Simulation summary

HgZn<sub>4</sub>S<sub>2</sub>Te<sub>3</sub> (#160), +0.5% biaxial strain in the (0001) plane | r2SCAN meta-GGA | cell parameter a: 4.200 angstrom | length of lattice vector c: 51.55 angstrom | theoretical density: 5.750 g cm⁻³ | mean NN distance: 2.492 angstrom | shortest Hg–neighbor distance in the first coordination shell: 2.762 angstrom | d<sub>max</sub> from Hg to its first coordination shell: 2.770 angstrom
Pb2MgZnSe4 (Pmmm) | HSE06 hybrid DFT | N(E) within ~0.2 eV of E<sub>F</sub>: 0.084 states/eV per atom
dolomite CaMgC2O6 (R-3) | HSE06 hybrid DFT | CBM effective mass: 1.64 m0
Al<sub>2</sub>B<sub>3</sub>P<sub>4</sub>As (#160) | r2SCAN meta-GGA | hole effective mass m<sub>h</sub>* harmonically averaged over directions: 0.396 m0